{"formula": "3R-CuLaO2", "xc": "PBEsol", "remark": "doubtful", "κL along the c axis at 300 K [W/(m·K)]": 16.40}